formula; space group; system; theory; remark; result
trigonal Ga4NP2Sb; P3m1; under uniaxial strain of +2% in the [1-100] direction, other dimensions fixed; r2SCAN; -; "mean nearest-neighbour distance 2.248 angstrom; minimum first-shell coordination distance d_min of N 1.949 angstrom; maximum distance from N to its first-shell neighbors 1.949 angstrom"
Hg3PbSe4; P-43m; -; HSE06; -; atomic volume 32.0 Å3/atom
rhombohedral Cd3Zn2S4Se; R3m; -; LDA; -; atomic volume 22.6 Å3/atom
rhombohedral intermetallic BaCaPtAl; R3m; -; r2SCAN; -; atomic volume 33.8 Å3/atom
Ti2Pt2GeSi; P-4m2; +2.4% biaxial strain in the (001) plane; r2SCAN; -; "strain energy 12.60 meV/atom; avg. in-plane stress (+ = tension) 4.945 GPa"
tetragonal intermetallic WPt2Ni; I4/mmm; fixed TaPt2Ni cell; PBEsol; -; "DOS within ~0.2 eV of EF 0.712 states/eV per atom; average Fermi velocity 3.341 10⁵ m/s; largest single-site spin moment (m_max) 0.000 μB; intraband plasma frequency ωp (isotropic average) 4.076 eV; ab-plane unscreened plasma frequency 4.447 eV; c-axis Drude plasma frequency 3.207 eV"
tetragonal Ti3Pt3Ge2C; I-4m2; -; PET-OMAD-S (machine-learned potential); -; wavenumber of the lowest-lying optical phonon at the Brillouin zone centre (negative if imaginary) 53.27 cm⁻¹
cubic rubidium potassium sodium phosphide (RbKNaP); F-43m; -; LDA; without LO-TO splitting; highest optical phonon frequency at Γ 165 cm⁻¹
monoclinic HgSc2Se2Te2; C2; -; HSE06; -; wavenumber of the lowest-lying optical phonon at the Brillouin zone centre (negative if imaginary) 25.95 cm⁻¹
rhombohedral francium osmium fluoride (FrOsF6); R-3; -; HISS; -; bulk modulus 6 GPa
tetragonal cobalt nickel phosphide (CoNiP); P4/nmm; -; PBEsol+DMFT; -; "largest lasting magnetic moment of any d shell in the paramagnetic regime 0.043 μB; largest equal-time local magnetic moment of any d shell 1.355 μB; QP mass enhancement 1.327"
TiPt5P; P4/mmm; +0.75% shear strain between [110] and [001]; MACE-MPA-0 (machine-learned potential); -; wavenumber of the lowest-lying optical phonon at the Brillouin zone centre (negative if imaginary) 71.17 cm⁻¹
trigonal vanadium tantalum niobium carbide (VTa4NbC6); P3m1; -; PET-MAD-S 1.6 (machine-learned potential); -; "c44 198.5 GPa; Poisson's ratio (Voigt–Reuss–Hill average) 0.248; polycrystalline longitudinal sound velocity 6.037 km s⁻¹; aggregate shear-wave velocity VS 3.493 km s⁻¹; elastic Debye temperature θD 522.5 K"
tetragonal CdZnGe2Sb4; I-4; -; HSE06; doubtful: the gap is so narrow that the bands may be inverted; directionally averaged hole effective mass (harmonic mean) 0.044 m_0
monoclinic indium gallium aluminum phosphide (In2GaAlP4); Pm; -; evGW0@r²SCAN; -; calculated minimum direct energy gap 1.969 eV
monoclinic cesium sodium palladium oxide (CsNaPdO2); C2/m; -; LDA; -; E_form -1.31 eV per atom
cubic niobium cobalt silicide (NbCoSi); F-43m; -; BEEF-vdW; -; E_form -0.58 eV per atom
HfNi2P2; P-3m1; on the lattice of TaNi2P2; PBEsol+DMFT; -; "largest lasting magnetic moment of any d shell in the paramagnetic regime 0.074 μB; largest equal-time local magnetic moment of any d shell 0.993 μB; QP mass enhancement 1.180"
orthorhombic Ba2TiMn3As4O2; Fmmm; -; PBEsol; not the ground state; net magnetization 0.74 Bohr magnetons per atom
tetragonal intermetallic TaMnRh2; P4/mmm; -; PBEsol+DMFT; -; "largest lasting magnetic moment of any d shell in the paramagnetic regime 2.601 μB; largest equal-time local magnetic moment of any d shell 3.029 μB"
tetragonal intermetallic HfTaCu; P4/nmm; -; PBEsol; -; E_form -0.08 eV per atom
YLiSTe; R-3m; -; PET-OMAD-S (machine-learned potential); -; E_form -1.58 eV per atom
tetragonal Zn2GeSiN4; I-42m; ε_[001] = -2%, uniaxial; optB86b-vdW; -; atomic volume 10.8 Å3/atom
hexagonal cesium iridium telluride (CsIrTe2); P6_3/mmc; -; rSCAN; -; E_form -0.60 eV per atom